First-principles data

Task: estimate the PBEsol result for AuNiPd2 [R-3m].
Answer: density of states within about 0.2 eV of the Fermi level 1.232 states/eV per atom, mean Fermi velocity 2.790 10⁵ m/s, spin polarisation near the Fermi level -68.73 % and largest spin moment on one atom 0.881 μB

Task: estimate the HSE12s result for the (100) surface of Fe4Pt2Pd3 [C2/m] (8.0 Å film).
Answer: work function 4.23 eV

Q: What does r2SCAN+SOC give for K incorporated on the Sr sublattice (KSr) in Ba3In4Sr2 [P-3m1] (1 in 8)?
A: The density of states within about 0.4 eV of the Fermi level is 0.735 states/eV per atom.

Task: estimate the r2SCAN result for a neutral vacancy on the Ag sublattice (VAg) (site 6 of 6) in Ag11CuSbSn3 [Pmm2] (32-atom cell).
Answer: density of states within about 0.4 eV of the Fermi level 0.275 states/eV per atom

Q: What does SOGGA give for the (100) face of HfNb2Sn2Zr [I4mm] (4.0 Å film)?
A: The density of states within about 0.2 eV of the Fermi level is 1.368 states/eV per atom.

Task: estimate the SOGGA result for an ultrathin sheet of B2O9S2 [C2] (3 layers).
Answer: ionization potential 9.43 eV

Task: estimate the HSE06 result for Sb substituting for Mg in MgLaCuP2 [P3m1] (1 in 6) (remark: doubtful).
Answer: net spin moment of the cell 0.500 μB and largest spin moment on one atom 0.031 μB

Q: What does OFR2 give for OPb4S7 [R3]?
A: The density of states within about 0.4 eV of the Fermi level is 0.487 states/eV per atom.